DFT results

PBE run on LuAuGe (P6_3mc, no. 186) finished: formation energy = -0.75 eV atom⁻¹